First-principles data

1. V2O3(SeO3)2 (space group P21/c, No. 14), point defect Si_V, site 4e at 0.04 0.17 0.43: DD-RSH-CAM (+/0) CTL above the VBM 1.84 eV, (+/0) CTL below the CBM 2.82 eV, (0/-) CTL above the VBM 2.59 eV, (0/-) CTL below the CBM 2.07 eV
2. m-hafnium oxide, La_Hf-Zr_Hf associate: r2SCAN meta-GGA pairing energy (La_Hf^{0} + Zr_Hf^{0} -> (La_Hf-Zr_Hf)^{0}, positive means attraction) 0.01 eV, pairing energy (La_Hf^{-} + Zr_Hf^{0} -> (La_Hf-Zr_Hf)^{-}, positive means attraction) 0.01 eV